Computed values

Crystal, Symmetry, Functional, Elastic constant C44 [GPa], Elastic constant C55 [GPa], Elastic constant C66 [GPa], Elastic constant C15 [GPa], Elastic constant C25 [GPa], Elastic constant C35 [GPa]
AuInZrTe₃, "P2₁/m, No. 11", r2SCAN+rVV10, 23.5, 16.5, 22.8, -2.4, 0.6, 15.1